First-principles data

At the HSE06 + Boltzmann transport with a constant mean free path level, gamma-AlTi (r2SCAN-optimized geometry) (remark: the same calculation in r2SCAN missed its lab check; a component's sign depends on the scattering that is assumed) shows an ordinary weak-field Hall coefficient at 295 K (negative if electron-like) (field along a) of -0.516 ×10⁻¹⁰ m³/C, an ordinary weak-field Hall coefficient at 295 K (negative if electron-like) (field along c) of 0.034 ×10⁻¹⁰ m³/C and an ordinary weak-field Hall coefficient at 295 K (negative if electron-like) (averaged over directions) of -0.333 ×10⁻¹⁰ m³/C.
According to r2SCAN ΔSCF on r2SCAN+rVV10 geometries, an O atom (in OH; bonded to H, and to Ti of the surface; accepting an H bond from O) of reacted H2O2 (split into OH (on Ti) and OH (on Si and Ti)) on bare C54-TiSi2(001) (coverage 0.64 per nm²) (remark: not checked against measurements; the thin slab distorts; the surface is metastable, as it has a lower form; other products may be lower) has a core-level O 1s binding-energy shift (relative to O bonded to H and O in gaseous H2O2, after adding the adsorbate-free surface's work function) of -5.76 eV, an initial-state part of the O 1s shift (relative to O bonded to H and O in gaseous H2O2, after adding the adsorbate-free surface's work function) of -1.95 eV and a final-state (screening) part of the O 1s shift (relative to O bonded to H and O in gaseous H2O2, after adding the adsorbate-free surface's work function) of -3.81 eV.
According to ωB97M-V//ωB97X-D3(BJ), gaseous ReF6⁻ (triplet, anion of: rhenium hexafluoride) (remark: the singlet is spin-contaminated, so the true gap is probably about twice this) has an electronic energy of the singlet relative to the triplet of 0.38 eV.
According to ωB97M-V//r2SCAN+rVV10, the H$_2$O adsorption complex on an isolated two-dimensional MoS$_2$ single layer (intact molecule, surface coverage 0.72 nm^-2) (remark: not checked against measurements) has an adsorption energy (negative if bound) of -0.14 eV.
According to DFT (PBEsol), cubic Au [Fm$\bar{3}$m, No. 225] (pure shear stress on the (110) plane in the [1$\bar{1}$0] direction) (remark: the same calculation in r2SCAN missed its lab check; so low a stress is rough, and there may be a later peak) has an ideal shear strength (first peak of the true stress) of 0.94 GPa.
According to r2SCAN+rVV10, a free-standing (110) film of 8 cation layers cut from polar orthorhombic (Pca21) Hf0.5Zr0.5O2 (polar axis c, Hf and Zr in alternate planes, with 3 HCl taken up on each face per 37 Å² cell) (remark: not checked against measurements) has a mean bond length of Cl bound to 1 cation (at the surface) of 2.53 Å, a mean Bader charge of Cl bound to 1 cation (at the surface) of -0.66 e, a mean bond length of Cl bound to 2 cations (at the surface) of 2.60 Å, a mean Bader charge of Cl bound to 2 cations (at the surface) of -0.68 e, a mean bond length of O bound to 3 cations (at the surface) of 2.08 Å and a mean Bader charge of O bound to 3 cations (at the surface) of -1.30 e.
According to DFT (PBEsol), magnesium- and zirconium-codoped wurtzite AlN, with 8.33% and 8.33% of cation sites occupied, respectively ((0001)-oriented film at +2% biaxial strain, single Al$_{40}$Mg$_4$Zr$_4$N$_{48}$ special quasirandom structure) (remark: the same calculation in r2SCAN+rVV10 missed its lab check) has an optical permittivity perpendicular to c of 5.03 and an optical permittivity along c of 5.32.
According to r2SCAN ΔSCF, Cl on O's site next to interstitial O in monoclinic ZrO2 [P21/c] (charge +1, on the O site with 3 Zr at 2.05 to 2.16 Å, atom: Cl with 4 Zr at 2.45 to 2.93 Å and 10 O at 2.59 to 3.10 Å, part of the defect) (remark: such values missed their lab check, which had only other elements) has a core-level Cl 2p binding-energy shift (relative to Cl on O's site at charge +1) of -0.12 eV, an initial-state part of the Cl 2p shift (relative to Cl on O's site at charge +1) of -0.08 eV and a final-state (screening) part of the Cl 2p shift (relative to Cl on O's site at charge +1) of -0.04 eV.
At the r2SCAN meta-GGA level, interstitial C at the asymmetric 53° grain boundary (12 -10 -2 3)/(-4 -6 10 13) in hcp Ru (site ranked 2 of 123 from the most stable by a learned potential, 0.77 solute atoms per nm²) (remark: not checked against measurements) shows a segregation energy from its most stable site in bulk Ru (negative if bound) of -1.44 eV.
At the r2SCAN meta-GGA level, an In atom (with a share of the trapped electrons; neighbours O at 2.09, 2.19, 2.29 and 2.38 Å; nearest metal In at 2.87 Å; 1.55 Å from the defect) at an O vacancy (charge 0; the missing O was bonded to 2 In and 1 Ga; nearest metals In at 1.6 Å, In at 1.8 Å, Ga at 2.2 Å, Ga at 3.6 Å and Ga at 3.7 Å) in amorphous In-Ga oxide (In:Ga = 1:1) (remark: not checked against measurements; a learned potential made the glass; with the core hole its sign may differ) shows an initial-state In 1s binding-energy shift (relative to its element's mean in the defect-free film) of 0.04 eV and an initial-state In 1s binding-energy shift (relative to the same atom without the defect) of 0.31 eV.
According to ωB97M-V//ωB97X-D3(BJ), the entrance complex for the Ir(CO)$_4$ + H$_2$O abstraction channel of the gas-phase IrH(CO)$_4$ + OH reaction (calculated as a doublet) (remark: not checked against measurements; strong spin-orbit coupling is left out) has an enthalpy at 298 K relative to the separated reactants of -40.7 kJ/mol.
According to r2SCAN+rVV10, the reaction O-H* + MoO2Cl2 → O-MoO2Cl* + HCl at a full inhibitor layer of isopropanol (bound by iPrOH + OH* → C3H7O* + H2O; 3.6 per nm²), less one molecule per cell, on amorphous Al$_2$O$_3$ with 7.2 OH per 100 Å² of surface (1.11 nm² supercell) (remark: one patch of a glass that a learned potential made; the slab has a lower form) has a reacting H-Cl distance at the transition state of 1.47 Å, a reacting Mo-O distance at the transition state of 1.95 Å, a reacting O-H distance at the transition state of 1.31 Å and a reacting Mo-Cl distance at the transition state of 2.85 Å.